Simulation summary

1. Sc solute at the bcc Mo Σ13 (510)[001] STGB, 1.32 solutes per nm² of boundary: RPBE (remark: the same calculation in r2SCAN missed its lab check) segregation energy at the most stable site, relative to the most stable site in bulk Mo (negative = bound) -1.02 eV